crystal, space group, case, functional, remark, result
ferroelectric LiTaO3, R3c, interstitial Fe, HSE, a lower state may be missing; less sure for a partly filled d or f shell; a charge may not be stable; an unsure finite-size correction; the carriers may be the host's own; the host's gap is unsure; the guest may have taken a host atom's site; this method missed its lab check, (+6/+5) thermodynamic transition level above the valence band edge 0.18 eV; (+6/+5) thermodynamic transition level below the conduction band edge 5.25 eV
N1 V2, P3̄1m, "Pd impurity, chemical potentials bounded by the elemental phases or spontaneous vacancy formation, competing compounds not considered", RPBE on r²SCAN geometries, the same calculation in r2SCAN missed its lab check, "activation energy for V-vacancy-mediated diffusion at equilibrium under V-rich conditions, referenced to the most stable site 4.70 eV; equilibrium Ea for V-vacancy-assisted diffusion from the ground-state site, N-rich 3.43 eV"
β-Si₃N₄(0001) surface terminated with 6.0 NH₂ and 6.0 NH per nm², -, "band of the symmetric N-H stretch of NH2 bonded to Hf (the lower in wavenumber of 2 such; one mode per cell) at the reacting site before the step N-HfCl(NH2)2* + NH3 → N-Hf(NH2)3* + HCl (earlier: HfCl4 binds at N-H and loses Cl as HCl, then NH3 replaces the grafted group's Cl with NH2, releasing HCl (twice)), 1.5 nm² per periodic cell", r²SCAN+rVV10, not checked against measurements, IR intensity per cell with the field normal to the surface 0.2 km/mol
Mo, Im3̄m, "F-S pair, with F off-centre on a vacant Mo site and S on the Mo site,, 108 atoms in the defect-free supercell", PBEsol on rescaled r²SCAN geometries, "the same calculation in r2SCAN missed its lab check on indium's pairs in Cu and Ag; may include binding to the vacancy beside F; the two sharing one site, which wasn't tried, may be lower", maximum binding energy among the configurations examined (attraction positive) 1.109 eV
amorphous Al₂O₃ surface at a coverage of 7.2 F atoms per nm², -, "surface Al atom (bonded to F, H and 4 O; 1.8 Å below the adsorbate-free surface's top heavy atom) beside intact adsorbed SiHMe3, at a coverage of 0.90/nm²", PBEsol ΔSCF on r²SCAN+rVV10 geometries, "its lab check passed, but had no case like this; one small patch, and a learned potential made the glass; the surface is metastable, as it has a lower form", Al 2p3/2 core-level shift with respect to the substrate line 0.40 eV
model of the nitrided SiO₂–4H-SiC(112̄0) interface, -, N atom (bonded to 3 Si at 1.75 to 1.77 Å; 3.6 Å from the defect's centre; 0.9 Å into the 4H-SiC from the interface) at interstitial H (charge -1; 3.8 Å into the 4H-SiC from the interface) in a stack, r²SCAN ΔSCF on HSE06 geometries, atoms' shifts narrowly missed their lab check; one small model of the interface, change in the same atom's N 1s binding energy on introducing the defect -0.48 eV
α-cristobalite SiO2(101) with 4.9 single silanols per nm², -, "C atom (in C2H6O3P; bonded to 3 H and O; one of 2 alike) of the adsorbed product of the step O-H* + PO(OMe)3 → O-PO(OMe)2* + MeOH, coverage 0.61 per nm²", HSE06 ΔSCF on r²SCAN+rVV10 geometries, "its lab check passed, but had no case like this; the product may have lower forms", "C 1s core-level binding energy (CLBE, from the surface's pre-adsorption vacuum level, aligned to one measured peak) 292.59 eV"
Sn-O bond-breaking reaction in aqueous etching of Sn silicate by the F⁻ ion (cluster model Sn(OH)₃-OSi(OH)₃), -, "with 3 extra explicit water molecules and 1 M etchant, route where the new group first attaches to the metal", ωB97M-V/SMD//B3LYP-D4, "this method missed its lab check; the metal has fewer neighbors than in many solids, so may react far more easily than its film; the metal may hold too few waters; ωB97M-V's barriers on metals are below measured ones; forms with a further bridge, which can be much lower, were left out", gas-phase electronic term ΔE‡_gas of the Gibbs energy of activation at 25 °C 31.0 kJ/mol; continuum solvation contribution to the Gibbs energy of activation at 25 °C 8.6 kJ/mol; zero-point energy contribution to the Gibbs free energy of activation at 25 °C 1.9 kJ/mol; thermal enthalpy part of the Gibbs energy barrier at 25 °C -1.9 kJ/mol